Computed values

compound & case & theory & remark & standard deviation of the complete electron paramagnetic resonance line shape from hyperfine coupling to indium, gallium and hydrogen nuclei [mT] & standard deviation of the complete electron paramagnetic resonance line shape from hyperfine coupling to all indium, gallium and hydrogen nuclei but the single largest contributor [mT] & unpaired-spin participation ratio relative to the cell size (about 170 atoms) \\
\hline
a-InGaZnO4 obtained at a quenching rate of 270 K ps⁻¹ & O vacancy (charge +1; the missing O was bonded to 2 In and 2 Zn; nearest metals Zn at 1.9 Å, In at 2.2 Å, In at 2.3 Å, Zn at 2.5 Å and Zn at 3.2 Å) & LAK on r²SCAN geometries & not checked against measurements; a learned potential made the glass; this form is never the stable one in HSE06 & 148.8 & 25.4 & 0.086 \\